{"compound": "MgGa₂GeN₄", "space_group": "I4̄", "system": "neutral vacancy on the germanium sublattice (V(Ge)), 40-atom simulation cell", "method": "r2SCAN+D3(BJ)-ATM", "net μ_spin per cell [μ_B]": 4, "largest atomic spin magnetic moment [μ_B]": 0.622}
{"compound": "rock-salt NiO (001)", "system": "6.1 Å thick", "experiment": "NiO (NaCl type, Fm-3m): work function 5.55 eV", "method": "PBEsol+U", "remark": "doubtful", "vacuum work function [eV]": 4.29}
{"compound": "PdPt₂Ni₁₂", "space_group": "C2/m", "method": "DFT-r2SCAN", "remark": "doubtful: it includes the strain energy of another functional's geometry", "E_f [eV/atom]": 0.04}
{"compound": "PdNiGeSi (010)", "space_group": "Pmc2₁", "system": "12.1 Å thick", "method": "PET-OMat-S (machine-learned potential)", "surface energy per unit area [J m⁻²]": 1.29}
{"compound": "Sn₂GeSi", "space_group": "P3m1", "system": "neutral vacancy on the tin sublattice (V(Sn)) (site 3 of 4), 32-atom simulation cell", "method": "DFT (LDA)", "electronic density of states near the Fermi level (within about 0.4 eV) [states/eV per atom]": 0.252}
{"compound": "In₂PAs (112̄0)", "space_group": "R3̄m", "system": "3.9 Å thick", "method": "DFT-PBEsol", "mean NN distance [Å]": 2.556, "extent of the slab's atomic coordinates along the surface normal [Å]": 2.465, "minimum atomic pair distance r_min [Å]": 2.534}
{"compound": "Cd₆S₃SeTe₂", "space_group": "P3m1", "system": "neutral vacancy on the tellurium sublattice (V(Te)) (site 1 of 2), 36-atom supercell, elemental reference states", "method": "DFT (LDA)", "remark": "doubtful", "formation energy [eV]": 1.80}
{"compound": "SiGeC₂ (110)", "space_group": "P4/mmm", "system": "6.4 Å thick", "method": "DFT-PBE", "mean NN distance [Å]": 2.057, "extent of the slab's atomic coordinates along the surface normal [Å]": 4.614, "minimum atomic pair distance r_min [Å]": 1.956}
{"compound": "YAuSn (101̄0)", "space_group": "P6₃mc", "system": "12.2 Å thick", "method": "DFT-r2SCAN", "vacuum work function [eV]": 4.58}
{"compound": "BiSb3Te6", "space_group": "Pm", "system": "sheet, 1 layer", "method": "DFT (LDA)", "energy of cleavage [J m⁻²]": 0.30}
{"compound": "BaCa₃Ti₄O₁₂", "space_group": "Im3̄m", "method": "PBEsol+U", "remark": "doubtful: it includes the strain energy of another functional's geometry", "excess enthalpy over a mechanical mixture of Pm3̄m BaTiO₃ and Pm3̄m CaTiO₃ [meV per atom]": 6.842}
{"compound": "InGaSe₂", "space_group": "P3m1", "system": "2D sheet, number of layers: 1", "method": "r2SCAN+D4", "remark": "doubtful", "conduction band minimum below the vacuum level [eV]": 4.28}